r2SCAN run on RaO in P63/mmc finished: formation energy from the elements = -2.49 eV atom⁻¹
r2SCAN run on Ag8CuV7F48 in C2/m finished: formation energy from the elements = -2.40 eV atom⁻¹
r2SCAN run on Hf2Nb3Al2Si2 in Pnma finished: formation energy from the elements = -0.63 eV atom⁻¹
r2SCAN run on Au4C3Ti4 in P-6m2, #187 finished: formation energy from the elements = -0.66 eV atom⁻¹
HSEsol run on La11Mo12N36Tl in C2, #5 finished: formation energy from the elements = -0.88 eV atom⁻¹
r2SCAN run on Ba3Ga2O9W in P-3m1, #164 finished: formation energy from the elements = -2.67 eV atom⁻¹
r2SCAN run on HfZr2Fe5Co in P-3m1 finished: formation energy from the elements = -0.22 eV atom⁻¹
r²SCAN+U run on orthorhombic Mo3O12Sc2 finished: formation energy from the elements = -2.57 eV atom⁻¹
HSE06 run on Ho2V2O7 in Fd-3m finished: formation energy from the elements = -3.17 eV atom⁻¹
r2SCAN run on NASICON Hf2Na4O12Si3 finished: formation energy from the elements = -3.03 eV atom⁻¹
r2SCAN run on GaNiPt2Sb2 in P63/mmc, #194 finished: formation energy from the elements = -0.47 eV atom⁻¹
r2SCAN run on C9KMo2Ta7 in P4/mmm, #123 finished: formation energy from the elements = -0.40 eV atom⁻¹